When alpha-CsCl(110) (t_film = 8.6 Å) is calculated with HSE06@PBE, the calculated electronic band gap is 5.56 eV. In experiments on bulk CsCl (Pm-3m), the band gap is 8.3 eV.
When ordered Al0.5Ga0.5As (Cm, no. 8) is calculated with r2SCAN, the calculated electronic band gap is 1.44 eV.